| crystal | system | theory | remark | defect level (+2/+1) above E_V of 4H-SiC [eV] | defect level (0/-1) above E_V of 4H-SiC [eV] |
|---|---|---|---|---|---|
| a C vacancy near the interface of SiO2 on 4H-SiC(1-100) | 0.2 Å into the 4H-SiC from interface 1, at a site bonded to 1 O + 3 Si | TASK | one site in one model; one charge is only metastable; the defect moves or rebonds away from this site; its rebonding leaves an atom further out short of a bond; the same calculation in HSE06 missed its lab check | -0.85 | 3.67 |